Calculated properties

1. added In atom in a-La2Si2O7, total cell charge +2, mean over cells of the lowest-energy site: r2SCAN (remark: this method missed its lab check; a learned potential made the glass) NN distance around In 2.12 Å